Simulation summary

Crystal & Symmetry & Functional & Calculated VBM–CBM gap [eV] \\
\hline
monoclinic Na2PuAlH8 & No. 10 & DFT-HSE06 & 1.46 \\
tetragonal Sc14HfIn & No. 123 & DFT-r2SCAN & 0.00 \\